Calculated properties

Compound	Symmetry	System	Functional	Remark	Result
hexagonal YGaO3	P63cm, hexagonal	-	an independent-particle absorption spectrum (r²SCAN, shifted to HSE06's gap)	-	calculated height of the onset of absorption above the band gap 0.24 eV; birefringence at 589 nm 0.008; refractive index at 589 nm 1.94
thorium oxide telluride	P4/nmm, tetragonal	gap: own, wavelength: 589, thickness: 500	r²SCAN	-	calculated height of the onset of absorption above the band gap 0.74 eV; calculated Kane energy of the transition across the least direct gap 0.00 eV; refractive index at 589 nm 3.47; birefringence at 589 nm 0.208
monoclinic nickel orthoarsenate	-	gap: own, wavelength: 589, thickness: 50	r²SCAN+U	-	calculated height of the onset of absorption above the band gap 0.67 eV; calculated Kane energy of the transition across the least direct gap 0.03 eV; refractive index at 589 nm 2.05; birefringence at 589 nm 0.064
RbLuZnSe3	Cmcm, orthorhombic	gap: own, wavelength: 589, thickness: 500	r²SCAN	-	calculated height of the onset of absorption above the band gap 0.15 eV; calculated Kane energy of the transition across the least direct gap 0.26 eV; refractive index at 589 nm 2.38; birefringence at 589 nm 0.151
Dy2VO5	Pnma	gap: own, wavelength: 589, thickness: 50	r²SCAN+U	4f levels left out	calculated height of the onset of absorption above the band gap 0.07 eV; calculated Kane energy of the transition across the least direct gap 0.01 eV; refractive index at 589 nm 2.16; birefringence at 589 nm 0.014
Hg2GeSiP4	I-4, tetragonal	gap: HSE06, wavelength: 589, thickness: 500	an independent-particle absorption spectrum (r²SCAN, shifted to HSE06's gap)	-	calculated height of the onset of absorption above the band gap 0.24 eV; refractive index at 589 nm 4.24; birefringence at 589 nm 0.085
SrGe(BO3)2	R-3, rhombohedral	-	an independent-particle absorption spectrum (r²SCAN, shifted to HSE06's gap)	-	calculated height of the onset of absorption above the band gap 0.36 eV; birefringence at 589 nm 0.066; refractive index at 589 nm 1.72
Mn2In2O7	Fd-3m	gap: HSE06, wavelength: 589, thickness: 200	an independent-particle absorption spectrum (r²SCAN+U, shifted to HSE06's gap)	-	calculated height of the onset of absorption above the band gap 0.59 eV; refractive index at 589 nm 2.61; birefringence at 589 nm 0.000